Rh(acac)3* → Rh(acac)2* + acac* on O-precovered Rh(211) (5.6 O/nm²), 1.78 nm² cell, acac: acetylacetonate / rev-vdW-DF2 (remark: DFT didn't follow the whole path) / breaking Rh-O bond distance at the TS: 2.76 Å / modulus of the imaginary harmonic frequency of the transition structure on a rigid slab: 67 cm⁻¹ / net QTAIM charge on the adsorbate in the transition state: 0.13 e / E$_{ZPE}$(TS) − E$_{ZPE}$(IS): -0.08 eV